At the r²SCAN level, SrLa$_{2}$HfO$_{6}$ (R$\bar{3}$) shows a hole conductivity effective mass (directional harmonic mean) of 1.702 mₑ.